DFT results

ordered CdSe0.5Te0.5 [P3m1, #156], (11-20) surface plane, 9.1-Å-thick slab by PBE0@PBE -> electron affinity 3.63 eV
GaIn2P3 [Imm2, #44], (100) surface plane, 8.0-Å-thick slab by PBE+D3(BJ) -> electron affinity 3.79 eV